Bi2ScAlO6 (space group R3)
functional: SevenNet-l3i5 (machine-learned potential)
lowest optical phonon at the zone centre (negative if imaginary): 76.39 cm⁻¹